compound  space group  theory  result
La4 O4 S2 Se1  Amm2  r2SCAN meta-GGA  shear modulus 35.2 GPa; Young's modulus E 92.6 GPa; transverse contraction ratio 0.32; density ρ 5.60 g/cm^3; B 82.9 GPa; elastic anisotropy index Aᵁ 1.8
C12H9InO6  Pmc21  r2SCAN+rVV10 shifted to the HSE06 gap  photon energy at which the direct absorption coefficient reaches 1 μm⁻¹ 3.22 eV; calculated absorption onset relative to the band gap 0.02 eV; photon energy at which the direct absorption coefficient reaches 10 μm⁻¹ 3.99 eV; α at 589 nm (direct transitions only) 0.00 per μm; maximum theoretical PV efficiency for a 0.5-micrometer-thick absorber (direct absorption only) 2.6 %